Pu-Ni-In compound Pu2Ni2In (space group P4/mbm), (100)-oriented surface, 3.5 Å thick film / PBEsol+SOC (remark: not the ground state) / surface energy: 1.47 J/m²
ordered Mg0.25Hg0.75Se0.5Te0.5 (space group Pmm2), gallium atom occupying a mercury lattice site (next to 2 Se and 2 Te), site fraction 1/12 / r²SCAN / lattice constant a: 4.476 Å / lattice constant b: 4.532 Å / lattice constant c: 12.47 Å / mean distance from the doped site to its 4 nearest neighbours: 2.577 Å / change in volume per atom: -0.409 %
RbInPo (space group P21/m) / GGA-PBEsol / density of states within about 0.4 eV of the Fermi level: 0.093 states/eV per atom
Zr-Fe-In compound Zr2FeIn (space group P4/mmm), (110)-oriented surface, 8.9 Å thick film / GGA-PBEsol / work function: 4.11 eV
palladium telluride (Pd2Te3) (space group R-3m) / r²SCAN / lattice constant a: 4.058 Å / lattice constant c: 50.80 Å / density: 8.191 g/cm³ / mean distance to the nearest neighbour: 2.680 Å / shortest distance between two atoms: 2.636 Å
scandium zirconium nitride (ScZrN) (space group P3m1), oxygen atom occupying a nitrogen lattice site, site fraction 1/9 / r2SCAN+D3(BJ)-ATM / substitution energy: -1.88 eV
ytterbium aluminum germanide (YbAl2Ge2) (space group P-3m1), neutral aluminum self-interstitial, simulation box of 30 atoms / GGA-PBEsol (remark: doubtful) / density of states within about 0.4 eV of the Fermi level: 1.470 states/eV per atom
Y-Pt-Au compound Y5PtAu4 (space group P4/mmm) / r2SCAN+SOC (remark: doubtful: it includes the strain energy of another functional's geometry) / energy of formation: -1.02 eV per atom
gold nickel antimonide (AuNiSb) (space group F-43m), mercury atom occupying a gold lattice site, site fraction 1/8 / PBEsol+DMFT / largest lasting moment of a d shell in the paramagnet: 0.068 μB / largest instantaneous moment of a d shell: 0.959 μB
rubidium lithium cadmium sulfide (RbLiCdS2) (space group C2/m) / GGA-PBEsol / calculated widest gap near the Fermi level: 1.902 eV / calculated gap between filled and empty levels: 1.902 eV
Zr-Fe-Co-Ga compound Zr3FeCo2Ga3 (space group P-62m) / MN15-L / calculated band gap: 0.00 eV
Y-Pt-Cu compound YPt2Cu2 (space group I4/mmm), neutral copper self-interstitial, simulation box of 25 atoms / GGA-PBEsol / density of states within about 0.4 eV of the Fermi level: 0.387 states/eV per atom
Ag-In compound Ag5In (space group R3m), mercury atom occupying an indium lattice site, site fraction 1/4 / GGA-PBEsol (remark: doubtful) / density of states within about 0.4 eV of the Fermi level: 0.270 states/eV per atom
Si6Ge5C (space group P31m) / HSE06 / volume: 18.9 Å³ per atom
strontium gold rhodium germanide (Sr3Au2Rh2Ge4) (space group C2/m), iridium atom occupying a rhodium lattice site, site fraction 1/6 / r²SCAN / density of states within about 0.4 eV of the Fermi level: 0.422 states/eV per atom
potassium copper niobium selenide (K2CuNbSe4) (space group Fddd), (010)-oriented surface, 13.4 Å thick film / r²SCAN / surface energy: 0.23 J/m²